DFT results

* SiH2CH3 adsorbate on the silicon-terminated (110) face of Mo3Si already covered by 8.9 additional silicon atoms per square nanometer, in-plane cell area 1.35 nm²: optB88-vdW//rev-vdW-DF2 (remark: the same calculation in rev-vdW-DF2 missed its lab check on clean surfaces) formation energy (against CH4(g), SiH4(g) and H2(g)) -0.64 eV, change in adsorption energy from the clean surface (positive if weaker) 0.26 eV
* vanadium on Mo's site beside O on Te's site in free-standing monolayer 2H-MoTe2: rev-vdW-DF2 (remark: a lower bound, as the guest's own compounds aren't counted; not checked against measurements) formation energy when neutral (Mo-rich, with V from bcc V and O from O2 gas) -2.32 eV, formation energy when neutral (Te-rich, with V from bcc V and O from O2 gas) -2.59 eV
* monolayer MoS2, one impact of a neutral 5 eV O atom, incident along the normal, aimed at a point 0.1 Å from the highest Mo atom, on a line that passes 1.77 Å from S at the top and 1.80 Å from S at the top, slab at 0 K: r2SCAN molecular dynamics (remark: one trajectory, not a mean) greatest depth of the O (below the host's highest atom, negative above it) -0.02 Å, closest approach of the projectile to any Mo atom 1.72 Å, closest approach of the projectile to any S atom 1.29 Å
* adsorbed Co monomer on Pt(111) stretched biaxially by 1.5%: PBEsol (remark: not checked against measurements) hopping diffusion barrier in the easiest direction 0.273 eV
* otherwise clean GaAs(001)-c(4×4)α, reaction C2H5* + H* → C2H6(g) (recombinative desorption) at the two atoms of one dimer (Ga-C2H5 and As-H), the dimer is the middle one of its block, 1.28 nm² cell: transition-state theory on r2SCAN+rVV10 (remark: this method missed its lab check on barriers; the surface rearranged as it relaxed) log10 of the rate constant of crossing the barrier in s⁻¹ (400 °C) 2.6, log10 of the rate constant of crossing the barrier in s⁻¹ (550 °C) 4.5, log10 of the rate constant of crossing the barrier in s⁻¹ (700 °C) 5.8
* carbon vacancy close to the interface between a SiO2 overlayer and 4H-SiC(1-100), at a depth of 3.8 Å in the 4H-SiC from interface 2, site bound to 4 Si: HSE06 (remark: one site in one model) net spin moment (charge state +2) 0.00 μB, shortest distance across the vacancy, Si-Si (charge state +2) 3.24 Å
* ordered Hf0.5Zr0.5O2 in Pc, Y–F complex (Y(Hf)–F(O)), polar orthorhombic phase, Hf and Zr in alternate (001) planes, charge +1, spin 1/2, on the O site with 2 Hf and 1 Zr at a mean 2.11 Å, about C1 symmetry, nucleus: Y with 1 F at 2.20 Å and 6 O at 2.20 to 2.35 Å, part of the defect, 2.35 Å from the atom with the most spin: r2SCAN on HSE06 geometries (remark: a lower, rearranged state exists; the isotropic part lacks core polarization) isotropic ⁸⁹Y hyperfine coupling a 1.31 MHz, axial ⁸⁹Y hyperfine coupling b (A∥ = a + 2b) -0.60 MHz
* slab of Si(111) whose top-layer atoms are each capped with one H, etch step (*Si)GeBr3 + Br2(g) → *SiBr + GeBr4(g) (Br2 breaking the last Ge-Si back bond), simulation cell of 1.15 nm²: r2SCAN+rVV10 change in the cell's outward dipole (after the step, with any gaseous product gone, from the surface before the step) 0.26 e Å